DFT results

mTASK predicts that C2H6Zn [P21/c] (at 6 GPa) has a calculated minimum vertical band gap of 6.271 eV.
DFT (r2SCAN) predicts that ZrHfO4 [R-3m] has a mean atomic volume of 10.8 Å³/atom.
DFT (r2SCAN) predicts that GaIr$_{4}$La$_{2}$Ge$_{3}$ [P$\bar{4}$m2] has a N(E) within ~0.2 eV of E$_{F}$ of 0.587 states/eV per atom.
HSE06+D3 predicts that C$_{18}$H$_{16}$Cl$_{2}$N$_{4}$O$_{2}$Se$_{2}$ [P$\bar{1}$] has a mass density of 1.813 g/cc, an average nearest-neighbour interatomic distance of 1.187 Å, a lattice constant a of 6.149 Å, a unit-cell parameter b of 8.751 Å, a unit-cell parameter c of 9.381 Å and an average Se-site bond length (first coordination sphere) of 1.832 Å.